When the gas-phase reaction MoOBr4 + NH3 → MoOBr3(NH2) + HBr is calculated with ωB97M-V//PBE0-D3(BJ) (remark: not checked against measurements), the ΔH(298 K) of reaction is 18.4 kJ/mol, the ΔG_rxn at 298 K and 1 bar is 15 kJ/mol, the ΔG_rxn at 500 K and 1 bar is 11 kJ/mol and the ΔG_rxn at 700 K and 1 bar is 7 kJ/mol. We ran r2SCAN-D4//ωB97X-D3(BJ) on SiH2I2 + SiH4 → SiH3SiHI2 + H2 (silylation, gas phase) (remark: not checked against measurements) and found that its molar reaction enthalpy ΔrH at T = 298 K is -1.4 kJ/mol. We ran ωB97M(2)//PBE0-D3(BJ) on the gas-phase reaction TaBr5 + NH3 → TaBr4(NH2) + HBr (remark: not checked against measurements) and found that its ΔH(298 K) of reaction is 19.1 kJ/mol. We ran PBE0-D3(BJ) on the gas-phase reaction GaH3 + HF → GaH2F + H2 and found that its ΔH(298 K) of reaction is -79.1 kJ/mol and its entropy of reaction at 298 K and 1 bar is -8 J/(mol K). We ran ωB97M-V//PBE0-D3(BJ) on the gas-phase reaction Sc(tBu)3 → ScH(tBu)2 + Me2C=CH2 (remark: not checked against measurements) and found that its ΔH(298 K) of reaction is 87.5 kJ/mol, its ΔG_rxn at 298 K and 1 bar is 29 kJ/mol, its ΔG_rxn at 500 K and 1 bar is -12 kJ/mol and its ΔG_rxn at 700 K and 1 bar is -53 kJ/mol. When the gas-phase reaction MoHCp(CO)3 → MoHCp(CO)2 + CO is calculated with ωB97M(2)//PBE0-D3(BJ) (remark: the same calculation in ωB97M-V missed its lab check; a ground state's spin is unsure), the enthalpy change for the reaction at 298 K is 216.4 kJ/mol. We ran r2SCAN-D4//PBE0-D3(BJ) on the gas-phase reaction Zr(OtBu)4 + H2O → Zr(OH)(OtBu)3 + tBuOH (remark: not checked against measurements) and found that its ΔH(298 K) of reaction is 15.0 kJ/mol. When the gas-phase reaction MoOCl4 + Si(OH)(CH3)(OSiH3)2 → MoO(OSi(CH3)(OSiH3)2)Cl3 + HCl (second reactant: a molecular model of a silanol beside a methyl; surface modeled: a low-k organosilicate) is calculated with PW6B95-D3(BJ)//ωB97X-D3(BJ) (remark: not checked against measurements; the new group bends back onto the metal, which a surface may not allow), the molar reaction enthalpy ΔrH at T = 298 K is -46.7 kJ/mol. When the gas-phase abstraction reaction of SiH2(CH3)2 with OH to give SiH(CH3)2 and H2O is calculated with PW6B95-D3(BJ)//ωB97X-D3(BJ), the molar reaction enthalpy ΔrH at T = 298 K is -100.3 kJ/mol. We ran ωB97M-V//ωB97X-D3(BJ) on the gas-phase protolysis BBr3 + HI → BBr2I + HBr and found that its molar reaction enthalpy ΔrH at T = 298 K is 17.3 kJ/mol, its Gibbs free energy of reaction at 100 °C and 1 bar is 13.9 kJ/mol, its Gibbs free energy of reaction at 200 °C and 1 bar is 13.0 kJ/mol, its Gibbs free energy of reaction at 300 °C and 1 bar is 12.2 kJ/mol and its Gibbs free energy of reaction at 400 °C and 1 bar is 11.3 kJ/mol. When the gas-phase reaction HfI4 + Si(NH2)3 → HfI3 + SiI(NH2)3 (second reactant: a molecular model of a K centre, which is a threefold Si with an unpaired electron; surface modeled: silicon nitride) is calculated with CCSD(T)//ωB97X-D3(BJ) (remark: not checked against measurements; the pair has a much lower bound form, so the molecule may stay on the site instead; strong spin-orbit coupling is left out), the molar reaction enthalpy ΔrH at T = 298 K is 8.7 kJ/mol. We ran ωB97M-V//PBE0-D3(BJ) on the gas-phase reaction Sc(OMe)3 → ScH(OMe)2 + HCHO (remark: not checked against measurements) and found that its ΔH(298 K) of reaction is 260.5 kJ/mol, its ΔG_rxn at 298 K and 1 bar is 218 kJ/mol, its ΔG_rxn at 500 K and 1 bar is 186 kJ/mol and its ΔG_rxn at 700 K and 1 bar is 153 kJ/mol. When the gas-phase reaction PH2(OH) → PH + H2O is calculated with ωB97M-V//PBE0-D3(BJ) (remark: not checked against measurements), the ΔH(298 K) of reaction is 210.8 kJ/mol, the ΔG_rxn at 298 K and 1 bar is 171 kJ/mol, the ΔG_rxn at 500 K and 1 bar is 143 kJ/mol and the ΔG_rxn at 700 K and 1 bar is 116 kJ/mol. When the gas-phase oxidative addition Ir(Me-amd)(CO) + SiH4 → IrH(Me-amd)(SiH3)(CO) (Me-amd: N,N'-dimethylacetamidinate) is calculated with r2SCAN-D4//ωB97X-D3(BJ) (remark: the same calculation in ωB97M-V missed its lab check on transition metals' reaction enthalpies), the molar reaction enthalpy ΔrH at T = 298 K is -244.5 kJ/mol. When the gas-phase reaction RuHF2 → RuF + HF is calculated with CCSD(T)//PBE0-D3(BJ) (remark: not checked against measurements; spin-orbit coupling is treated only roughly), the ΔH(298 K) of reaction is 196.5 kJ/mol. We ran PBE0-D3(BJ) on the gas-phase reaction ZnF2 + H2S → ZnF(SH) + HF (remark: not checked against measurements) and found that its ΔH(298 K) of reaction is -40.2 kJ/mol and its entropy of reaction at 298 K and 1 bar is 9 J/(mol K). When the vapor-phase oxidative addition (OA) step Ru(C6H6) + H2O → RuH(C6H6)(OH) is calculated with r2SCAN-D4//ωB97X-D3(BJ) (ωB97X-V for some structures) (remark: the same calculation in ωB97M-V missed its lab check on transition metals' reaction enthalpies), the molar reaction enthalpy ΔrH at T = 298 K is -184.2 kJ/mol. We ran ωB97M-V//ωB97X-D3(BJ) on the exchange reaction Nb(CH3)3Cl2(g) + BH3(g) → NbH(CH3)3Cl(g) + BH2Cl(g) (remark: not checked against measurements) and found that its molar reaction enthalpy ΔrH at T = 298 K is 61.8 kJ/mol, its Gibbs free energy of reaction at 100 °C and 1 bar is 53.1 kJ/mol, its Gibbs free energy of reaction at 200 °C and 1 bar is 49.7 kJ/mol, its Gibbs free energy of reaction at 300 °C and 1 bar is 46.2 kJ/mol and its Gibbs free energy of reaction at 400 °C and 1 bar is 42.5 kJ/mol. When the gas-phase reaction Ir(EtCp)(chd) → Ir(CH3)(chd) + cyclo[C(CH2)CHCHCHCH] (chd: 1,3-cyclohexadiene) is calculated with r2SCAN+rVV10//PBE0-D3(BJ) (remark: not checked against measurements), the enthalpy change for the reaction at 298 K is 326.7 kJ/mol. When the gas-phase reaction Ga(iPr)3 + HF → Ga(iPr)2F + C3H8 is calculated with r2SCAN-D4//PBE0-D3(BJ), the ΔH(298 K) of reaction is -143.4 kJ/mol. We ran ωB97M-V//PBE0-D3(BJ) on the gas-phase reaction Al(C2H5)2(EtCp) → Al(C2H5)2(CH3) + cyclo[C(CH2)CHCHCHCH] (remark: not checked against measurements) and found that its enthalpy change for the reaction at 298 K is 164.5 kJ/mol. When the gas-phase reaction SiH2Me2 + HF → SiH2MeF + CH4 is calculated with ωB97M(2)//PBE0-D3(BJ), the ΔH(298 K) of reaction is -138.0 kJ/mol. When the gas-phase reaction MgI2 + H2O → MgI(OH) + HI is calculated with ωB97M-V//PBE0-D3(BJ) (remark: not checked against measurements), the ΔH(298 K) of reaction is 76.9 kJ/mol, the ΔG_rxn at 298 K and 1 bar is 72 kJ/mol, the ΔG_rxn at 500 K and 1 bar is 67 kJ/mol and the ΔG_rxn at 700 K and 1 bar is 62 kJ/mol. We ran ωB97M-V//ωB97X-D3(BJ) on the gas-phase reaction MoOF4 + Si(OCH3)(OSiH3)3 → MoO(CH3O)F3 + SiF(OSiH3)3 (second reactant: a molecular model of a methoxy group; surface modeled: silica) (remark: not checked against measurements) and found that its molar reaction enthalpy ΔrH at T = 298 K is -37.6 kJ/mol, its Gibbs free energy of reaction at 100 °C and 1 bar is -40.0 kJ/mol, its Gibbs free energy of reaction at 200 °C and 1 bar is -40.9 kJ/mol, its Gibbs free energy of reaction at 300 °C and 1 bar is -41.8 kJ/mol and its Gibbs free energy of reaction at 400 °C and 1 bar is -42.8 kJ/mol. When the gas-phase reaction Hf(iPr)(OMe)3 → HfH(OMe)3 + propene is calculated with r2SCAN-D4//PBE0-D3(BJ) (remark: not checked against measurements), the ΔH(298 K) of reaction is 104.9 kJ/mol. When the gas-phase reaction cyclo[C(CH2CH3)(SiI3)CHCHCHCH] → EtCp + SiI3 is calculated with CCSD(T)//PBE0-D3(BJ) (remark: not checked against measurements), the enthalpy change for the reaction at 298 K is 280.5 kJ/mol. When the gas-phase reaction Sr(Me-amd)2 + H2O → Sr(OH)(Me-amd) + HMe-amd (Me-amd: N,N'-dimethylacetamidinato) is calculated with CCSD(T)//PBE0-D3(BJ) (remark: not checked against measurements), the ΔH(298 K) of reaction is 43.1 kJ/mol. We ran RPBE//PBE0-D3(BJ) on the gas-phase reaction Ti(N(CH3)2)3Cp → Ti(N(CH3)2)3 + Cp (remark: not checked against measurements) and found that its enthalpy change for the reaction at 298 K is 249.7 kJ/mol. When the gas-phase reaction HfF4 + H2S → HfF3(SH) + HF is calculated with ωB97M-V//PBE0-D3(BJ) (remark: not checked against measurements), the ΔH(298 K) of reaction is 90.5 kJ/mol, the ΔG_rxn at 298 K and 1 bar is 85 kJ/mol, the ΔG_rxn at 500 K and 1 bar is 82 kJ/mol and the ΔG_rxn at 700 K and 1 bar is 79 kJ/mol. We ran r2SCAN-D4//PBE0-D3(BJ) on the gas-phase reaction P(OEt)3 + H2O → P(OH)(OEt)2 + EtOH (remark: not checked against measurements) and found that its ΔH(298 K) of reaction is 8.8 kJ/mol. When the gas-phase reaction TiHCl3 → TiCl2 + HCl is calculated with PBE0-D3(BJ) (remark: not checked against measurements), the ΔH(298 K) of reaction is 209.7 kJ/mol and the entropy of reaction at 298 K and 1 bar is 153 J/(mol K). We ran PW6B95-D3(BJ)//ωB97X-D3(BJ) on the exchange reaction SiF4(g) + BH3(g) → SiHF3(g) + BH2F(g) (remark: not checked against measurements) and found that its molar reaction enthalpy ΔrH at T = 298 K is -11.3 kJ/mol.